Simulation summary

the gas-phase dissociation Sb(OEt) → Sb + OEt
functional: B2GP-PLYP-D3(BJ)//ωB97X-D3(BJ)
remark: not checked against measurements; a structure keeps a stray imaginary mode
bond dissociation energy at 0 K: 2.52 eV

gas-phase dissociation InMe3(py) → InMe3 + pyridine, py: pyridine
functional: r²SCAN-D4//ωB97X-D3(BJ)
remark: not checked against measurements
bond dissociation energy at 0 K: 0.75 eV

reaction TeHF(g) → TeF(g) + H(g)
functional: CCSD(T)//ωB97X-D3(BJ)
remark: not checked against measurements
bond dissociation energy at 0 K: 2.63 eV

gas-phase dissociation CoCp(CO)(NH3) → CoCp(CO) + NH3
functional: r²SCAN-D4//ωB97X-D3(BJ)
remark: not checked against measurements; the double hybrid and the other functionals disagree; a ground state's spin is unsure
bond dissociation energy at 0 K: 0.53 eV

the gas-phase dissociation MgH(NHMe) → MgH + NHMe
functional: ωB97M-V//ωB97X-D3(BJ)
remark: not checked against measurements
bond dissociation energy at 0 K: 3.25 eV

the gas-phase dissociation isoprene → CH3CCH2 + C2H3, parent molecule: 2-methyl-1,3-butadiene
functional: PBE0-D3(BJ)//ωB97X-D3(BJ)
remark: not checked against measurements
bond dissociation energy at 0 K: 4.69 eV

dissociation of gaseous MnBr(CO)2 into MnBr(CO) and CO
functional: CCSD(T)//ωB97X-D3(BJ)
remark: not checked against measurements; spin-contaminated
bond dissociation energy at 0 K: 0.66 eV

reaction MgBr(OH)(g) → Mg(OH)(g) + Br(g)
functional: B2GP-PLYP-D3(BJ)//ωB97X-D3(BJ)
remark: not checked against measurements
bond dissociation energy at 0 K: 4.13 eV